With HSE06 (on a learned potential's structures, which DFT didn't relax again where its forces were small, with any size correction from that potential's own relaxations, and in HSE06's lattice), we obtain for double perovskite La2MgHfO6 (ion: Cu, by: interstitial, directions: 1) a HSE06-calculated migration energy E_m of Cu_i along the easiest route of 0.58 eV.
With r2SCAN+rVV10, we obtain for RbSc7Ta2B16O2 (R-3m) a modulus of elasticity in shear of 172 GPa and a Young's modulus E of 401 GPa.
With HSE, we obtain for beta-yttrium(III) fluoride a calculated minimum direct band gap of 10.34 eV.
With RPBE, we obtain for the (0001) surface of LaNb4S8 (P63/mmc) a ΔE_CO* (RPBE) of -0.41 eV.
Calculations on Pd5AuSn2 (P4/mmm) with r²SCAN yield a K_0 of 161 GPa.
With r²SCAN, we obtain for LiTa3N4 (Pm-3m) a calculated bandgap energy of 0.00 eV.
Calculations on Ti6NiPd (Pm-3) with r²SCAN (remark: the magnetic order is undecided) yield a largest atom-resolved magnetic moment of 0.29 Bohr magnetons, a magnetisation μ_0M of 0.00 T, a magnitude of the spin polarization at the Fermi level of 0.00 % and a magnetic energy difference ΔE = E_other − E_FM (lowest-energy other order) of -9 meV per magnetic atom.
Calculations on Cr2GaGeC (P-6m2) with DFT-LDA yield a net spin moment of 0.00 Bohr magnetons per atom.
With r²SCAN, we obtain for TlBaSnNbO6 (F-43m) a formation energy per atom of -2.38 eV per atom.
With r²SCAN, we obtain for HfSi (hafnium monosilicide) (Cmcm) a mean formation energy of a set of vacancies of 2.06 eV.
With r²SCAN, we obtain for Na2SrGeSb2(PO4)6 (R3) a K_0 of 77 GPa.
Calculations on Ga21Si2As21 (P1) with r2SCANh yield a V/N of 22.5 Å³/atom.